double perovskite OsBa2LiO6; r2SCAN, for the best-conducting or the mean polarisation; energy of the first plasmon for the polarisation of highest conductivity or averaged over polarisations 0.81 eV
TlInS2 (thallium indium disulfide) in P63/mmc; r2SCAN+rVV10, averaged at 300 K; average hole effective mass 0.40 m₀
TiNd2N2S2 in I4/mmm; r²SCAN (remark: 4f moments left out); net spin moment 0.00 Bohr magnetons per atom
MoAsTe in P63/mmc; r2SCAN+rVV10; density 7.43 g/cc; ΔE vs. competing phases 23 meV per atom; atomization energy per atom 4.13 eV atom⁻¹